Calculated properties

1. OH-terminated α-cristobalite SiO2(101) bearing 4.9 single Si–OH groups per square nanometer, Ta atom (in Cl3HTa; bonded to H and 3 Cl, and to 2 O of the surface) of the adsorbed product of the step O-TaCl4* + SiH4 → O-TaHCl3* + SiH3Cl (earlier: TaCl5 binds at O-H and loses Cl as HCl), surface concentration Γ = 0.61 nm⁻²: r²SCAN+rVV10 (remark: the product may have lower forms) bond distance R(Ta–H) 1.76 angstrom, minimum bond distance r_min(Ta–Cl) 2.25 angstrom, maximum Ta–Cl bond length 2.35 angstrom, d_min(Ta_ads–O_surf) 1.89 angstrom, longest Ta–O(surf) bond length 2.39 angstrom, vertical distance above the highest heavy atom of the adsorbate-free surface 1.2 angstrom
2. bare Ta(110), surface Ta atom (bonded to H and 10 Ta; level with the adsorbate-free surface's top heavy atom; one of 2 alike) beside reacted MeOH (split into CH3O (on Ta) and H (on Ta)), coverage 0.81 per nm²: r²SCAN+rVV10 (remark: other products may be lower) bond distance R(Ta–H) 2.05 angstrom, minimum Ta–Ta bond length 2.78 angstrom, length of the longest tantalum–tantalum bond 3.33 angstrom